{"formula": "orthorhombic MgGeN2", "sg": "Pna21", "case": "(100) surface, 8.3 Å film", "xc": "DFT-LDA", "remark": "doubtful: it includes the strain energy of another functional's geometry", "surface energy [J/m2]": 1.90}
{"formula": "NiRuHf2(110) slab", "sg": "P4/mmm, No. 123", "case": "4.5-Å-thick slab", "xc": "PET-OMat-S (machine-learned potential)", "surface energy [J/m2]": 1.62}
{"formula": "TiHfSi4(110) slab", "sg": "F222, No. 22", "case": "4.3-Å-thick slab", "xc": "PET-OMat-S (machine-learned potential)", "surface energy [J/m2]": 1.79}
{"formula": "GaScN2(11-20) slab", "sg": "P3m1, No. 156", "case": "5.0-Å-thick slab", "xc": "PET-OMAD-S (machine-learned potential)", "surface energy [J/m2]": 1.52}
{"formula": "CdAl2", "sg": "Immm", "case": "(100) surface, 4.3 Å film", "xc": "DFT (PBEsol)", "surface energy [J/m2]": 0.95}
{"formula": "WTi(010) slab", "sg": "Cmmm, No. 65", "case": "4.5-Å-thick slab", "xc": "DFT (r2SCAN)", "surface energy [J/m2]": 2.67}
{"formula": "GeSnO4(001) slab", "sg": "P21/c, No. 14", "case": "5.1-Å-thick slab", "xc": "SevenNet-0+D3(BJ) (machine-learned potential)", "surface energy [J/m2]": 1.44}
{"formula": "wurtzite CdO", "sg": "P63mc", "case": "(10-10) surface, 15.5 Å film", "experimental value": "CdO (Fm-3m): mean surface energy = 0.5 J/m² (rough surface enthalpy from heat of dissolution of powder, heat of solution calorimetry)", "xc": "DFT (r2SCAN)", "remark": "doubtful: it includes the strain energy of another functional's geometry", "surface energy [J/m2]": 0.97}
{"formula": "TiCs2BrICl4(100) slab", "sg": "I4mm, No. 107", "case": "11.1-Å-thick slab", "xc": "DFT-LDA", "surface energy [J/m2]": 0.16}
{"formula": "Na2KCl3(010) slab", "sg": "Immm, No. 71", "case": "14.8-Å-thick slab", "xc": "PBE+D3", "remark": "doubtful: it includes the strain energy of another functional's geometry", "surface energy [J/m2]": 0.25}
{"formula": "Ba-122 (Fe2BaAs2)", "case": "(101) slab, 7.5-Å-thick slab", "xc": "MACE-MPA-0 (machine-learned potential)", "surface energy [J/m2]": 0.87}
{"formula": "AlGaInAs3(010) slab", "sg": "Imm2, No. 44", "case": "10.4-Å-thick slab", "xc": "r2SCAN+D3(BJ)", "surface energy [J/m2]": 0.85}
{"formula": "ZnHg2Te3(010) slab", "sg": "Imm2, No. 44", "case": "13.8-Å-thick slab", "xc": "DFT (PBE)", "surface energy [J/m2]": 0.12}
{"formula": "2H-MnBaO3(11-20) slab", "sg": "P63/mmc, No. 194", "case": "11.5-Å-thick slab", "xc": "DFT (PBE)", "remark": "not the ground state", "surface energy [J/m2]": 0.72}
{"formula": "Bh-ordered PtCo(11-20) slab", "case": "9.4-Å-thick slab", "xc": "DFT-LDA", "remark": "doubtful: it includes the strain energy of another functional's geometry", "surface energy [J/m2]": 2.61}
{"formula": "HgCd2STe2(010) slab", "sg": "Imm2, No. 44", "case": "6.7-Å-thick slab", "xc": "r2SCAN+rVV10", "remark": "doubtful: it includes the strain energy of another functional's geometry", "surface energy [J/m2]": 0.38}
{"formula": "B2 AgLi(110) slab", "case": "8.8-Å-thick slab", "xc": "DFT (PBEsol)", "surface energy [J/m2]": 0.74}
{"formula": "NiMgTe4(001) slab", "sg": "P21/c, No. 14", "case": "6.7-Å-thick slab", "xc": "DFT (PBEsol)", "surface energy [J/m2]": 0.26}
{"formula": "InNi4Sb(11-20) slab", "sg": "P-6m2, No. 187", "case": "6.4-Å-thick slab", "xc": "PET-OMat-S (machine-learned potential)", "surface energy [J/m2]": 1.02}
{"formula": "InI(001) slab", "sg": "Cmcm, No. 63", "case": "11.7-Å-thick slab", "xc": "PET-OMat-S (machine-learned potential)", "surface energy [J/m2]": 0.11}
{"formula": "CdMgSe2(11-20) slab", "sg": "P3m1, No. 156", "case": "4.3-Å-thick slab", "xc": "DFT (PBEsol)", "surface energy [J/m2]": 0.39}
{"formula": "stishovite (SiO2)", "sg": "P42/mnm, No. 136", "case": "(100) slab, 6.3-Å-thick slab", "experimental value": "SiO2 (phase not stated): mean surface energy = 0.307 J/m² (silica)", "xc": "AM05", "remark": "doubtful: it includes the strain energy of another functional's geometry", "surface energy [J/m2]": 1.39}
{"formula": "hexagonal GaN(10-10) slab", "case": "11.0-Å-thick slab", "xc": "DFT-LDA", "remark": "doubtful: it includes the strain energy of another functional's geometry", "surface energy [J/m2]": 2.07}
{"formula": "Zr2HfN3(10-10) slab", "sg": "P-3m1, No. 164", "case": "8.3-Å-thick slab", "xc": "vdW-DF-cx", "remark": "doubtful: it includes the strain energy of another functional's geometry", "surface energy [J/m2]": 3.11}
{"formula": "AgPS3(010) slab", "sg": "C2/m, No. 12", "case": "13.5-Å-thick slab", "xc": "PET-MAD-S 1.6 (machine-learned potential)", "surface energy [J/m2]": 0.21}
{"formula": "CoAuAgGa", "sg": "P4mm", "case": "(110) surface, 8.2 Å film", "xc": "PET-OMat-S (machine-learned potential)", "surface energy [J/m2]": 0.94}
{"formula": "Ga4InP3As2(11-20) slab", "sg": "R3m, No. 160", "case": "6.0-Å-thick slab", "xc": "DFT (PBE)", "remark": "doubtful: it includes the strain energy of another functional's geometry", "surface energy [J/m2]": 0.64}
{"formula": "Al3Lu(10-10) slab", "sg": "P63/mmc, No. 194", "case": "10.5-Å-thick slab", "xc": "DFT (PBEsol)", "surface energy [J/m2]": 1.32}
{"formula": "SnGe2Se3(010) slab", "sg": "Cm, No. 8", "case": "8.0-Å-thick slab", "xc": "DFT-LDA", "remark": "doubtful: it includes the strain energy of another functional's geometry", "surface energy [J/m2]": 0.37}
{"formula": "AlGa4P5(11-20) slab", "sg": "R3m, No. 160", "case": "7.6-Å-thick slab", "xc": "MACE-MPA-0 (machine-learned potential)", "surface energy [J/m2]": 0.74}
{"formula": "CuPt-ordered Ga2PAs(11-20) slab", "case": "3.9-Å-thick slab", "xc": "revPBE", "surface energy [J/m2]": 0.40}
{"formula": "orthorhombic NiSi(010) slab", "sg": "Pnma, No. 62", "case": "8.4-Å-thick slab", "xc": "DFT (PBE)", "surface energy [J/m2]": 1.83}